DFT-r2SCAN run on NaLi₂AsO₄ [Pmn2₁, orthorhombic] finished: K0 = 62 GPa
DFT-r2SCAN run on CaCu5-type NdPt₅ (remark: 4f moments left out) finished: net spin moment = 0.00 Bohr magnetons per atom
DFT-r2SCAN run on TaVCo intermetallic [Amm2, orthorhombic], (211) slab finished: surface energy γ = 3.08 J/m2
DFT-HSE06 run on potassium mercury tin selenide K₂HgSnSe₄ [I4̄2m, tetragonal] finished: computed lowest direct bandgap = 2.47 eV, computed Eg^SOC = 2.33 eV; vs measured: K2HgSnSe4 (tetragonal): band gap = 2.01 eV